Within DFT (PBEsol), SiSn (P63mc) (at 2 GPa) is found to have an enthalpy relative to the I-4m2 structure of -51.57 meV/atom.